Simulation summary

Calculations on an O atom (bonded to 3 Al at 1.78 to 1.84 Å; 3.4 Å from the defect's centre; 4.6 Å into the amorphous Al2O3 from the other interface) at an O vacancy (charge +2; 5.2 Å into the amorphous Al2O3 from the interface) in a stack of all-amorphous ZrO2-on-Al2O3 stack with PBEsol ΔSCF on HSE06 geometries (remark: atoms' shifts narrowly missed their lab check; one small model of the interface; includes a wider rearrangement of the stack; includes this model's interface dipole) yield a core-level shift (CLS) of O 1s from its mean binding energy inside the pristine (defect-free) amorphous ZrO2 of 1.98 eV, an initial-state component of the O 1s binding-energy shift, referenced to the average peak position inside the pristine a-ZrO2 of 0.76 eV and a core-hole screening part of the oxygen 1s XPS peak shift from the mean position inside the defect-free amorphous ZrO2 layer of 1.22 eV.
Calculations on an O atom (bonded to 1 In at 2.02 Å and 2 Hf at 2.05 to 2.17 Å; 2.3 Å from the defect's centre; 0.3 Å into the amorphous In3GaZn2O8 from the interface) at an O vacancy (charge +2; 0.7 Å into the amorphous In3GaZn2O8 from the interface) in a stack of all-amorphous HfO2-on-In3GaZn2O8 stack with HSE06 ΔSCF (remark: atoms' shifts narrowly missed their lab check; one small model of the interface) yield a core-level shift (CLS) of O 1s from its mean binding energy inside the pristine (defect-free) amorphous In3GaZn2O8 of 0.24 eV.
With HSE06 ΔSCF on r²SCAN geometries, we obtain for an O atom (neighbours Ga at 1.85 Å (which has 5 O), Ga at 1.89 Å (5 O), Ga at 1.97 Å (4 O); 2.64 Å from the defect) at interstitial H (charge -1; as H on metal; nearest metals Ga at 1.6 Å, Ga at 2.5 Å, Ga at 3.0 Å, Ga at 3.2 Å and Ga at 3.3 Å) in Ga2O3 with an amorphous structure (remark: not checked against measurements; a learned potential made the glass; usually not the lowest form at this charge; includes a lasting rearrangement of the glass; without the cell's charged background, about 0.2 eV higher per unit of positive charge) a XPS chemical shift ΔEb of the O 1s level relative to its mean in the defect-free film of -0.59 eV.
Calculations on the (Zr_Hf + V_O) complex in monoclinic HfO2 (P21/c) (charge -2, on the O site with 4 Hf at 2.14 to 2.25 Å, atom: O with 2 Hf at 1.99 to 2.08 Å and 1 Zr at 2.14 Å, 2.1 Å from the defect) with r²SCAN ΔSCF (remark: such values missed their lab check; the ground state's spin is unsure) yield an O 1s binding energy shift with respect to the corresponding site in the pristine bulk of -0.81 eV, an O 1s XPS chemical shift vs. the mean of all oxygen sites in the defect-free crystal of -1.05 eV, an O 1s initial-state CLS vs. the equivalent site in defect-free bulk of -0.65 eV and a core-hole screening component of the oxygen 1s XPS chemical shift vs. the same crystallographic site in the defect-free crystal of -0.16 eV.
With r²SCAN ΔSCF on r²SCAN+rVV10 geometries, we obtain for an O atom (in a molecule with no bond to the surface; bonded to C; accepting 2 H bonds from O) of intact adsorbed benzaldehyde on hydroxylated alpha-phase Al2O3 (0001) with 15.3 × 10¹⁴ bridging OH groups per cm² (surface coverage 0.73 nm⁻²) (remark: not checked against measurements; less sure, as electrons probably drifted into a level that the hole pulls down) a core-level O 1s binding-energy shift (relative to O bonded to C in gaseous benzaldehyde) of -1.11 eV and a final-state (screening) part of the O 1s shift (relative to O bonded to C in gaseous benzaldehyde) of -1.12 eV.
Calculations on an O atom (neighbours Ga at 1.86 Å (which has 4 O), Zn at 1.93 Å (4 O), Zn at 1.95 Å (4 O)) in amorphous gallium-zinc oxide (1:2 Ga:Zn) (undefected host, quenched structure no. 4) with HSE06 ΔSCF on r²SCAN geometries (remark: not checked against measurements; a learned potential made the glass) yield a XPS chemical shift ΔEb of the O 1s level relative to its mean in the defect-free film of -0.16 eV.
With PBEsol ΔSCF on r²SCAN+rVV10 geometries, we obtain for a surface O atom (bonded to O and 3 La; 1.5 Å below the adsorbate-free surface's top heavy atom) beside reacted XeF2 (split into Xe (on La) and 2 × F (on La)) on La2O3(0001) (hexagonal phase, clean surface) (surface coverage 0.83 nm⁻²) (remark: its lab check passed, but had no case like this; the substrate's O line converged slowly; other products may be lower; a little less sure, as it converged slowly) an O 1s CLS relative to the substrate component of 2.89 eV.
Calculations on an O atom (bonded to 1 W at 1.81 Å and 1 Zn at 1.98 Å with an angle of 145°; bonded to the added W; 1.4 Å into the amorphous InGaZn4O7 from the interface) at W on Zn's site with added H (charge +5; 1.9 Å into the amorphous InGaZn4O7 from the interface) in a stack of all-amorphous Al2O3-on-InGaZn4O7 stack with PBEsol ΔSCF on HSE06 geometries (remark: atoms' shifts narrowly missed their lab check; one small model of the interface; includes a wider rearrangement of the stack; an unsure alignment) yield a core-level shift (CLS) of O 1s from its mean binding energy inside the pristine (defect-free) amorphous InGaZn4O7 of 1.02 eV, an initial-state component of the O 1s binding-energy shift, referenced to the average peak position inside the pristine a-InGaZn4O7 of 1.07 eV and a core-hole screening part of the oxygen 1s XPS peak shift from the mean position inside the defect-free amorphous InGaZn4O7 layer of -0.05 eV.
With HSE06 ΔSCF on r²SCAN geometries, we obtain for the O atom (of those within 4 Å) whose 1s level changes most at an O vacancy holding two H (charge 0) in amorphous indium-gallium oxide (1:1 In:Ga) (remark: not checked against measurements; a learned potential made the glass; some sites include a lasting rearrangement of the glass) an average O 1s binding energy shift of 8 sites with respect to the O average in the defect-free film of -0.02 eV, a XPS binding-energy shift of O 1s from the oxygen average in the defect-free film (lowest value among 8 sites) of -0.54 eV, an O 1s core-level binding energy shift relative to the O average in the defect-free film (maximum over 8 sites) of 1.03 eV and a 1σ spread of the O 1s core-level binding-energy shift over 8 sites of 0.56 eV.
Calculations on an O atom (bonded to 3 In at 2.08 to 2.19 Å; 3.0 Å from the defect's centre; 3.1 Å into the amorphous In2O3 from the interface) at an In vacancy with added 3 H (charge +2; 3.5 Å into the amorphous In2O3 from the interface) in a stack of all-amorphous HfO2-on-In2O3 stack with HSE06 ΔSCF (remark: atoms' shifts narrowly missed their lab check; one small model of the interface; includes a wider rearrangement of the stack) yield a ΔBE (O 1s, same atom, with defect minus without) of 0.17 eV.
With LAK ΔSCF on r²SCAN geometries, we obtain for an O atom (neighbours Ga at 1.92 Å (which has 4 O), Zn at 2.04 Å (4 O), Zn at 2.16 Å (5 O), In at 2.25 Å (5 O); 2.76 Å from the defect) at an O vacancy holding one H (charge +1; as H on metal; the missing O was bonded to 2 In and 2 Zn; nearest metals Zn at 1.8 Å, In at 2.2 Å, In at 2.2 Å, Zn at 2.9 Å and Zn at 3.5 Å) in amorphous In-Ga-Zn-O (In:Ga:Zn = 5:1:3) (remark: not checked against measurements; a learned potential made the glass; without the cell's charged background, about 0.2 eV higher per unit of positive charge) a XPS chemical shift ΔEb of the O 1s level relative to its mean in the defect-free film of 0.57 eV.
With HSE06 ΔSCF on r²SCAN geometries, we obtain for an O atom (neighbours Zn at 1.93 Å (which has 4 O), Zn at 1.95 Å (4 O), Zn at 1.98 Å (3 O), Zn at 2.17 Å (5 O); 3.12 Å from the defect) at interstitial H (charge -1; as H on metal; nearest metals Zn at 1.6 Å, In at 2.2 Å, Zn at 2.6 Å, Ga at 2.7 Å and Ga at 3.1 Å) in amorphous In-Ga-Zn-O (In:Ga:Zn = 1:3:6) (remark: not checked against measurements; a learned potential made the glass; usually not the lowest form at this charge; includes a lasting rearrangement of the glass; without the cell's charged background, about 0.2 eV higher per unit of positive charge) a XPS chemical shift ΔEb of the O 1s level relative to its mean in the defect-free film of -0.17 eV.